* Ruddlesden-Popper Rb₃Cd₂Cl₇: r2SCAN+rVV10 shifted to the HSE06 gap refractive index at long wavelengths 1.70, electronic permittivity 2.89, refractive index at 589 nm 1.73, birefringence at long wavelengths 0.003, birefringence at 589 nm 0.004, Abbe number 36
* V2O5 [Pnma]: r2SCAN+rVV10 shifted to the HSE06 gap refractive index at long wavelengths 2.06, electronic permittivity 4.26, refractive index at 589 nm 2.14, birefringence at long wavelengths 0.043, birefringence at 589 nm 0.032, Abbe number 19 [lab value: V2O5 (Pmmn): refractive index 2.42, electronic permittivity 4]
* TiVO₄ [No. 12]: r2SCAN+U shifted to the HSE06 gap refractive index at long wavelengths 2.23, electronic permittivity 4.99, refractive index at 589 nm 2.34, birefringence at long wavelengths 0.130, birefringence at 589 nm 0.125, Abbe number 12
* BaGa₁₂O₁₉ (barium hexagallate) [No. 186]: r2SCAN shifted to the HSE06 gap refractive index at long wavelengths 1.90, electronic permittivity 3.62, refractive index at 589 nm 1.93, birefringence at long wavelengths 0.015, birefringence at 589 nm 0.014, Abbe number 44
* PdSc₃O₆ [No. 148]: r2SCAN shifted to the HSE06 gap refractive index at long wavelengths 2.22, electronic permittivity 4.93, refractive index at 589 nm 2.36, birefringence at long wavelengths 0.055, birefringence at 589 nm 0.036, onset of direct absorption at 1 per μm 2.50 eV
* Rb₂NaBP₂ [No. 12]: r2SCAN+rVV10 shifted to the HSE06 gap refractive index at long wavelengths 2.17, electronic permittivity 4.73, refractive index at 589 nm 2.42, birefringence at long wavelengths 0.378, birefringence at 589 nm 0.601, onset of direct absorption at 1 per μm 2.79 eV
* Mg₃V₂Si₄O₁₄ [No. 15]: r2SCAN+U shifted to the HSE06 gap refractive index at long wavelengths 1.73, electronic permittivity 3.00, refractive index at 589 nm 1.77, birefringence at long wavelengths 0.101, birefringence at 589 nm 0.152, Abbe number 18
* NbO(PO4) [P4/n]: r2SCAN shifted to the HSE06 gap refractive index at long wavelengths 1.93, electronic permittivity 3.71, refractive index at 589 nm 1.97, birefringence at long wavelengths 0.096, birefringence at 589 nm 0.099, Abbe number 32
* Ca₆PtO₈ [No. 225]: r2SCAN shifted to the HSE06 gap refractive index at long wavelengths 1.91, electronic permittivity 3.66, refractive index at 589 nm 1.95, Abbe number 31, onset of direct absorption at 1 per μm 4.14 eV, calculated onset above band gap 0.55 eV
* Tl₃RuCl₇ [No. 8]: r2SCAN+rVV10 shifted to the HSE06 gap refractive index at long wavelengths 2.40, electronic permittivity 5.77, refractive index at 589 nm 2.70, birefringence at long wavelengths 0.301, birefringence at 589 nm 1.195, onset of direct absorption at 1 per μm 1.54 eV
* Ba₃U₂NpO₉ [No. 12]: r2SCAN+U shifted to the HSE06 gap refractive index at long wavelengths 2.09, electronic permittivity 4.35, refractive index at 589 nm 2.19, birefringence at long wavelengths 0.035, birefringence at 589 nm 0.100, onset of direct absorption at 1 per μm 2.34 eV
* HgHfSe2 [R3m]: r2SCAN+rVV10 shifted to the HSE06 gap refractive index at long wavelengths 3.25, electronic permittivity 10.5, refractive index at 589 nm 4.15, birefringence at long wavelengths 0.272, birefringence at 589 nm 1.216, onset of direct absorption at 1 per μm 1.03 eV
* Ce(OH)2F [P21/m]: r2SCAN+U shifted to the HSE06 gap refractive index at long wavelengths 1.67, electronic permittivity 2.79, refractive index at 589 nm 1.69, birefringence at long wavelengths 0.015, birefringence at 589 nm 0.018, Abbe number 61
* C₁₃H₁₈N₂O₃Sn [No. 2]: r2SCAN+rVV10 shifted to the HSE06 gap refractive index at long wavelengths 1.84, electronic permittivity 3.39, refractive index at 589 nm 1.94, birefringence at long wavelengths 0.417, birefringence at 589 nm 0.563, Abbe number 8.7
* Li₂ScNpTe₄ [No. 10]: r2SCAN+rVV10 shifted to the HSE06 gap refractive index at long wavelengths 3.01, electronic permittivity 9.04, refractive index at 589 nm 2.77, birefringence at long wavelengths 0.450, birefringence at 589 nm 0.487, onset of direct absorption at 1 per μm 0.96 eV
* Ag₂OsCl₄F₂ [No. 12]: r2SCAN+rVV10 shifted to the HSE06 gap refractive index at long wavelengths 2.00, electronic permittivity 4.00, refractive index at 589 nm 2.10, birefringence at long wavelengths 0.371, birefringence at 589 nm 0.426, onset of direct absorption at 1 per μm 2.75 eV
* LaMg₃P₃ [No. 194]: r2SCAN shifted to the HSE06 gap refractive index at long wavelengths 2.84, electronic permittivity 8.07, refractive index at 589 nm 3.50, birefringence at long wavelengths 0.024, birefringence at 589 nm 0.142, onset of direct absorption at 1 per μm 2.07 eV
* LiB(OH)₄ (lithium tetrahydroxyborate) [No. 61]: r2SCAN shifted to the HSE06 gap refractive index at long wavelengths 1.50, electronic permittivity 2.26, refractive index at 589 nm 1.51, birefringence at long wavelengths 0.030, birefringence at 589 nm 0.031, Abbe number 92
* K₂CoNpO₆ [No. 139]: r2SCAN+U shifted to the HSE06 gap refractive index at long wavelengths 2.29, electronic permittivity 5.23, refractive index at 589 nm 2.50, birefringence at long wavelengths 0.436, birefringence at 589 nm 0.660, onset of direct absorption at 1 per μm 2.86 eV
* Ca₆ZrS₈ [No. 225]: r2SCAN shifted to the HSE06 gap refractive index at long wavelengths 2.21, electronic permittivity 4.87, refractive index at 589 nm 2.32, Abbe number 13, onset of direct absorption at 1 per μm 3.17 eV, calculated onset above band gap 0.09 eV
* K2LiAlP2 [Ibam]: r2SCAN shifted to the HSE06 gap refractive index at long wavelengths 2.39, electronic permittivity 5.71, refractive index at 589 nm 2.59, birefringence at long wavelengths 0.082, birefringence at 589 nm 0.100, Abbe number 8.9
* C₅H₇O₂Tl (Tl(acac)) [No. 45]: r2SCAN+rVV10 shifted to the HSE06 gap refractive index at long wavelengths 1.85, electronic permittivity 3.41, refractive index at 589 nm 1.90, birefringence at long wavelengths 0.054, birefringence at 589 nm 0.091, Abbe number 19
* CuNBr [No. 14]: r2SCAN+rVV10 shifted to the HSE06 gap refractive index at long wavelengths 1.91, electronic permittivity 3.66, refractive index at 589 nm 1.97, birefringence at long wavelengths 0.032, birefringence at 589 nm 0.037, Abbe number 22
* K₃NaTe₂O₈ [No. 164]: r2SCAN shifted to the HSE06 gap refractive index at long wavelengths 1.67, electronic permittivity 2.78, refractive index at 589 nm 1.69, birefringence at long wavelengths 0.035, birefringence at 589 nm 0.036, Abbe number 35
* TlBi₃O₄Br₂ [No. 38]: r2SCAN shifted to the HSE06 gap + SOC refractive index at long wavelengths 2.40, electronic permittivity 5.76, refractive index at 589 nm 2.57, birefringence at long wavelengths 0.171, birefringence at 589 nm 0.210, onset of direct absorption at 1 per μm 2.61 eV
* Rb₂TiSi₆O₁₅ [No. 9]: r2SCAN shifted to the HSE06 gap refractive index at long wavelengths 1.60, electronic permittivity 2.56, refractive index at 589 nm 1.62, birefringence at long wavelengths 0.013, birefringence at 589 nm 0.015, Abbe number 50
* C4H6AgN3 [Pna21]: r2SCAN+rVV10 shifted to the HSE06 gap refractive index at long wavelengths 1.77, electronic permittivity 3.15, refractive index at 589 nm 1.80, birefringence at long wavelengths 0.078, birefringence at 589 nm 0.085, Abbe number 36
* RbGeBr₂F [No. 11]: r2SCAN+rVV10 shifted to the HSE06 gap refractive index at long wavelengths 1.76, electronic permittivity 3.09, refractive index at 589 nm 1.81, birefringence at long wavelengths 0.240, birefringence at 589 nm 0.281, Abbe number 21
* RbKCeF₆ [No. 163]: r2SCAN shifted to the HSE06 gap refractive index at long wavelengths 1.42, electronic permittivity 2.03, refractive index at 589 nm 1.44, birefringence at long wavelengths 0.030, birefringence at 589 nm 0.032, Abbe number 50
* LiNpSe₂ [No. 166]: r2SCAN shifted to the HSE06 gap refractive index at long wavelengths 2.71, electronic permittivity 7.34, refractive index at 589 nm 3.03, birefringence at long wavelengths 0.555, birefringence at 589 nm 1.071, onset of direct absorption at 1 per μm 1.53 eV
* C₁₀H₁₆N₄Se₃ [No. 4]: r2SCAN+rVV10 shifted to the HSE06 gap refractive index at long wavelengths 1.89, electronic permittivity 3.58, refractive index at 589 nm 1.97, birefringence at long wavelengths 0.311, birefringence at 589 nm 0.364, Abbe number 14
* CaCuV₂O₇ [No. 13]: r2SCAN shifted to the HSE06 gap refractive index at long wavelengths 1.96, electronic permittivity 3.86, refractive index at 589 nm 2.02, birefringence at long wavelengths 0.208, birefringence at 589 nm 0.239, Abbe number 25